DFT results

Bi₂Sn₂S₅ in P3̄m1; HSE06; computed electronic band gap 0.73 eV
C₃₀H₂₈N₄ in P1̄; r2SCAN+rVV10; computed electronic band gap 3.19 eV
NaMn2AsO6 in R3; HSE06; computed electronic band gap 2.17 eV
Ba₂LaGaTe₅ in Cmc2₁; HSE06; computed electronic band gap 1.02 eV
ReBr4 in C2/m; HSE06; computed electronic band gap 1.67 eV
C₁₆H₁₂AgClN₂O₄S in P1̄; HSE06; computed electronic band gap 3.76 eV
Tl₂PmP₂S₇ in C2/m; HSE06 (remark: 4f levels left out); computed electronic band gap 3.03 eV
CrNi₅Ir₆ in C2/m; HSE06; computed electronic band gap 0.00 eV
LiPb₂SbTe₄ in P2/m; HSE06; computed electronic band gap 0.19 eV
Nb₂S in C2/m; HSE06; computed electronic band gap 0.00 eV
NaMg₂(SeO₃)₂(OH) in Pnma; HSE06; computed electronic band gap 6.03 eV
Cs₂AgCrI₆ in Fm3̄m; HSE06; computed electronic band gap 1.16 eV
MgInVO4 in P4122; HSE06; computed electronic band gap 2.41 eV
KGaSi in P6̄m2; HSE06; computed electronic band gap 0.53 eV
C₅H₉Cl₅MoNO₂ in P2₁; HSE06; computed electronic band gap 3.00 eV
Ga4TiO8 in C2/m; GW (G0W0 from r2SCAN); computed electronic band gap 4.83 eV
MoNi₃Pt₃ in P6₃/m; r2SCAN; computed electronic band gap 0.00 eV
NaGaS₂ in I4̄2d; HSE06; computed electronic band gap 3.80 eV
TlCu2Br3 in Cmcm; HSE06; computed electronic band gap 3.17 eV
Na3LiCuTeO6 in C2; r2SCAN+U; computed electronic band gap 2.12 eV
Ti3MoSn2 in Cmmm; r2SCAN; computed electronic band gap 0.00 eV
Tl₂HgTeSe in P2₁/m; r2SCAN+rVV10; computed electronic band gap 0.53 eV
La₂FeInO₆ in P2₁/c; HSE06; computed electronic band gap 3.51 eV
Rb₃Sc₂CrS₆ in C2/m; HSE06; computed electronic band gap 2.66 eV
C₉H₁₈B₁₀ in P1̄; HSE06; computed electronic band gap 4.49 eV
C₇H₁₂O₁₀PbS in P1̄; HSE06; computed electronic band gap 4.32 eV
RbLaSe₄ in P4/nbm; HSE06; computed electronic band gap 1.59 eV
CaSc₃(BO₃)₄ in R32; HSE06; computed electronic band gap 0.00 eV
InGaTe₃ in P2₁/c; HSE06; computed electronic band gap 1.19 eV
LaAu₂Ga₂Sn in P3̄m1; r2SCAN; computed electronic band gap 0.00 eV
Cs₂CaSnF₆ in Fm3̄m; HSE06; computed electronic band gap 5.36 eV
BaMgPt₂Si₂ in P3̄m1; HSE06; computed electronic band gap 0.00 eV